Calculated properties

the insertion of SiClBr into H3Si-SiH3 was studied in CCSD(T) at the basis limit, where its barrier to insertion equals 70.10 kJ mol⁻¹, its overall reaction energy equals -144.64 kJ mol⁻¹ and its singlet–triplet splitting of the attacking species equals 215.81 kJ mol⁻¹.
As hopping along Si²⁺-O-Si³⁺ at a rough Si(001)/SiO2 interface (across 30: Si-O-Si 171°) at +6.0% strain was studied in HSE06 (VASP, on relaxed structures, force limit: 0.015), where its energy difference for the hop (final minus initial) equals 0.000 eV.
Within DFT (r2SCAN), the As-doped a-Ti0.33(Si,Ge)0.67/Si0.5Ge0.5 contact (sample 2, dopant on Ge site 3 in plane 1, next to 1 Ti, 2 Ge and 1 Si) is found to have a volume change on adding the dopant of 1.61 Å^3, a residual energy (dopant removed) of 0.00017 eV and a size of the volume change retained after the dopant is taken out of 0.16 Å^3.
sulfur replacing silicon at site 1 (surrounded by 1 Ge and 3 Si) in atomic layer 4 of sample 4 of an amorphous Ti0.33(Si,Ge)0.67 contact on Si0.5Ge0.5 was studied in r2SCAN (our DFT code, on VASP's structure, k points: 4), where its ΔE_seg (bulk reference) equals -0.44 eV and its electron injection barrier shift equals -0.379 eV.
Within r2SCAN (our DFT code, on a learned potential's structure), the Mo Σ17(334) GB with S and C on the large- and small-volume substitutional sites, respectively is found to have a grain boundary specific resistivity of 1.131 fΩ m².
chemisorbed O on 1 ML V/Mo(110) was studied in the mean of r2SCAN and BEEF-vdW, where its adsorption energy E_ads of O at 1/4 monolayer equals -5.34 eV, its ΔWF at 1/4 ML coverage equals -0.01 eV and its energy of surface–subsurface layer interchange in the presence of chemisorbed O equals 0.39 eV/atom.
Within kinetic Monte Carlo on BEEF-vdW (VASP), O-covered Pt(111) prepared by dosing 3 L of O2 at 350 K is found to have a Θ(O) of 0.00 ML.
W Σ27(552) GB (form 2) + F_W (loose site) + H_W (tight site) was studied in r2SCAN (our DFT code, on a learned potential's structure, grain ang: 14, mesh ang: 32, relaxed ang: 10), where its per-defect segregation energy equals -0.7 eV.
Within r2SCAN (VASP, on a learned potential's structure, mesh: 2), the S jump across Si(II)-O-Si(IV) bridge no. 15 (bond angle 142°) in model A of the SiO2/Si(001) interface is found to have a migration barrier E_m of 0.9 eV.
Within the mean of r2SCAN and BEEF-vdW, an oxygen adlayer on Ru(0001) with the second metal layer replaced by Rh is found to have an adsorption energy E_ads of O at 1/4 monolayer of -2.89 eV, an O adsorption energy (θ = 1/4 → 1/2 ML) of -2.46 eV, an oxygen adsorption energy for the coverage step from 1/2 to 1 ML of -1.77 eV, a ΔWF at 1/4 ML coverage of 0.24 eV, a perpendicular O–substrate stretch at θ = 1/4 ML of 475 cm⁻¹ and an energy of surface–subsurface layer interchange in the presence of chemisorbed O of 0.065 eV/atom.
atomic oxygen on the Al monolayer supported on Os(0001) was studied in r2SCAN (our DFT code, free layers: 2, k points: 12, layers: 4), where its oxygen adsorption energy for the coverage step from 1/2 to 1 ML equals -5.03 eV.
the insertion of GeH(OH) into the H3Si–SiH3 bond was studied in r2SCAN (Psi4), where its barrier to insertion equals 33.29 kJ mol⁻¹.